First-principles data

Within GGA-PBEsol, Mg-doped Σ7 (321)[-111] symmetric tilt grain boundary in bcc Mo (solute concentration at the boundary of 1 atom/0.93 nm²) (remark: the same calculation in r2SCAN missed its lab check) is found to have an energy change on moving the solute from a substitutional site in bulk Mo to the most stable segregation site of -0.48 eV.
Within r²SCAN, interfacial Cu in the Mo(110)/Ti-TiN(111) coincidence interface (Ti-terminated TiN) (substitutional at the Mo site under greatest compression, 0.98 nm² per solute, 14:13 supercell matching, rotation 0.8°, in-plane strain in TiN of 0.2% and -2.7%) (remark: not checked against measurements; an idealized interface, with no sites tried inside the TiN) is found to have an E_seg relative to a substitutional site in bulk Mo (negative if bound) of 0.17 eV.